Calculated properties

gas-phase unimolecular decomposition of the WO<sub>2</sub>(NH<sub>2</sub>) cation to WO(NH<sub>2</sub>) + O⁺ by ωB97M-V//ωB97X-D3(BJ) (remark: not checked against measurements) => dissociation energy D_0 12.42 eV
unimolecular decomposition of the isolated Mo(OH)<sub>2</sub> cation to Mo(OH) + OH⁺ by ωB97M-V//ωB97X-D3(BJ) (remark: not checked against measurements) => dissociation energy D_0 10.18 eV
gas-phase dissociation IrMe(CO)3⁺ → IrMe(CO)2 + CO⁺ by ωB97M-V//ωB97X-D3(BJ) (remark: not checked against measurements) => dissociation energy D_0 7.79 eV
the gas-phase dissociation AlCl(OH)2⁺ → AlCl(OH)⁺ + OH by ωB97M-V//ωB97X-D3(BJ) (remark: not checked against measurements) => dissociation energy D_0 1.86 eV
unimolecular decomposition of the free GaH<sub>3</sub>(CO) cation to H + GaH<sub>2</sub>(CO)⁺ by ωB97M-V//ωB97X-D3(BJ) (remark: not checked against measurements) => dissociation energy D_0 0.11 eV
gas-phase dissociation NiF(acac)⁻ → NiF⁻ + acac, acac: acetylacetonato by ωB97M-V//ωB97X-D3(BJ) (remark: not checked against measurements; a ground state's spin is unsure; an electronic state is unsure) => dissociation energy D_0 4.15 eV
gas-phase dissociation TeMeCl⁻ → TeMe + Cl⁻ by ωB97M-V//ωB97X-D3(BJ) (remark: not checked against measurements) => dissociation energy D_0 0.50 eV
gas-phase dissociation C2F2⁺ → CF⁺ + CF, parent molecule: difluoroacetylene by ωB97M-V//ωB97X-D3(BJ) (remark: not checked against measurements) => dissociation energy D_0 3.10 eV
gas-phase dissociation Mo(NtBu)(NH2)2⁻ → Mo(NH2)2⁻ + NtBu by ωB97M-V//ωB97X-D3(BJ) (remark: not checked against measurements) => dissociation energy D_0 4.68 eV
OsOF<sub>4</sub>⁻(g) → OsOF<sub>3</sub>(g) + F⁻(g) by ωB97M-V//ωB97X-D3(BJ) (remark: not checked against measurements) => dissociation energy D_0 3.80 eV
gas-phase reaction LaCl<sub>2</sub>(SH)⁻ → LaCl<sub>2</sub> + SH⁻ by ωB97M-V//ωB97X-D3(BJ) (remark: not checked against measurements) => dissociation energy D_0 3.08 eV
the gas-phase dissociation ZrCl3(NH2)⁺ → ZrCl3⁺ + NH2 by ωB97M-V//ωB97X-D3(BJ) (remark: not checked against measurements) => dissociation energy D_0 2.35 eV
the gas-phase dissociation AlCl2(NMe2)⁺ → AlCl2⁺ + NMe2 by ωB97M-V//ωB97X-D3(BJ) (remark: not checked against measurements) => dissociation energy D_0 3.37 eV
the gas-phase dissociation InH(NMe3)⁺ → In(NMe3) + H⁺ by ωB97M-V//ωB97X-D3(BJ) (remark: not checked against measurements) => dissociation energy D_0 9.42 eV
gas-phase dissociation AlCpH⁻ (rearranged) → AlH + Cp⁻ by ωB97M-V//ωB97X-D3(BJ) (remark: not checked against measurements) => dissociation energy D_0 1.44 eV
bond cleavage in gaseous GeFCl<sub>2</sub>⁻ yielding GeFCl⁻ and a neutral Cl atom by ωB97M-V//ωB97X-D3(BJ) (remark: not checked against measurements) => dissociation energy D_0 4.52 eV
gas-phase unimolecular decomposition of the MoF<sub>5</sub>(NCO) cation to MoF<sub>4</sub>(NCO) + F⁺ by ωB97M-V//ωB97X-D3(BJ) (remark: not checked against measurements) => dissociation energy D_0 9.68 eV
the gas-phase dissociation CH2(SiCl3)2⁺ → SiCl3CH2 + SiCl3⁺, parent molecule: bis(trichlorosilyl)methane by ωB97M-V//ωB97X-D3(BJ) (remark: not checked against measurements) => dissociation energy D_0 1.19 eV
gas-phase dissociation InH(NEt2)⁺ → InH⁺ + NEt2 by ωB97M-V//ωB97X-D3(BJ) (remark: not checked against measurements) => dissociation energy D_0 3.08 eV
the gas-phase dissociation TaH2Cl2⁻ → TaH2Cl + Cl⁻ by ωB97M-V//ωB97X-D3(BJ) (remark: not checked against measurements) => dissociation energy D_0 2.88 eV
bond cleavage in gaseous C<sub>2</sub>F<sub>5</sub>⁻ yielding CF<sub>3</sub>CF⁻ and a neutral F atom, parent molecule: pentafluoroethyl radical by ωB97M-V//ωB97X-D3(BJ) (remark: not checked against measurements) => dissociation energy D_0 4.86 eV
gas-phase dissociation GaMe2(OiPr)⁻ → GaMe2⁻ + OiPr by ωB97M-V//ωB97X-D3(BJ) (remark: not checked against measurements) => dissociation energy D_0 3.15 eV
GaHCl<sub>2</sub>⁻(g) → GaHCl(g) + Cl⁻(g) by ωB97M-V//ωB97X-D3(BJ) (remark: not checked against measurements) => dissociation energy D_0 2.01 eV
loss of neutral OH from AlF(OH)<sub>2</sub>⁻ to form AlF(OH)⁻ in the gas phase by ωB97M-V//ωB97X-D3(BJ) (remark: not checked against measurements) => dissociation energy D_0 3.96 eV